Compound & Symmetry & Case & Theory & Remark & Result \\
\hline
Zn$_{2}$Si$_{33}$C$_{35}$ & P1, triclinic & middle pair & r²SCAN+rVV10 & doubtful: the moment doesn't fit the electron count, so bands are partly filled on this k-mesh & calculated widest gap near the Fermi level 1.906 eV; calculated gap between filled and empty levels 0.000 eV \\
GaO & - & (110) film, about 9 Å thick & r²SCAN & - & work function 5.28 eV \\